Calculated properties

## tetragonal Zr4NiP(101) in P4/mcc, 4.1 Å film
DFT (r2SCAN) results
work function: 3.52 eV

## MgTaRuCo in F-43m, neutral Ta vacancy, 32-atom cell, from the pure elements
rVV10 results
remark: doubtful: it includes the strain energy of another functional's geometry
formation energy: 3.87 eV

## CdInAsS in R3m, Cu substituting for Cd, 1 in 7
r2SCAN+rVV10 results
theoretical widest gap near the Fermi level: 0.515 eV
theoretical gap between filled and empty levels: 0.000 eV

## rhombohedral InAl2BAs4 in R3m, neutral arsenic-on-aluminum antisite defect (site 2 of 2), 32-atom cell
DFT (r2SCAN) results
remark: doubtful
net spin moment of the cell: 0.222 μB
largest spin moment on one atom: 0.043 μB

## trigonal La3RhIn3Si2 in P31m, aluminum at the indium position, 1 in 9
DFT (r2SCAN) results
density of states within about 0.4 eV of the Fermi level: 0.399 states/eV per atom

## rhombohedral Au4In2Sb(11-20) in R-3m, 3.6 Å film
DFT-PBEsol results
density of states within about 0.2 eV of the Fermi level: 0.528 states/eV per atom

## YMnGeO5 in P-1, neutral Mn vacancy (site 1 of 2), 32-atom cell, from the pure elements
r2SCAN+rVV10 results
remark: doubtful: it includes the strain energy of another functional's geometry
formation energy: 6.78 eV

## Ruddlesden–Popper Sr3Ti2O7, tungsten at the titanium position, 1 in 4
DFT-PBEsol results
lattice constant a: 3.906 Å
lattice constant c: 20.37 Å
mean distance from the doped site to its 6 nearest neighbours: 1.956 Å
change in volume per atom: 1.385 %

## SnSiGe2 in Pmm2, neutral Ge vacancy (site 3 of 6), 32-atom cell
AM05 results
remark: doubtful
net spin moment of the cell: 0.002 μB

## orthorhombic MgZr2N3 in Pnma, zinc at the magnesium position, 1 in 8
r2SCAN+SOC results
density of states within about 0.4 eV of the Fermi level: 0.164 states/eV per atom

## monoclinic Pd4Cu3In2 in C2/m
mBEEF results
remark: doubtful: it includes the strain energy of another functional's geometry
formation energy: -0.35 eV/atom

## BaCuSi in P4/nmm, (100) surface, 10.4 Å film
HSE12+SOC results
theoretical band gap: 0.00 eV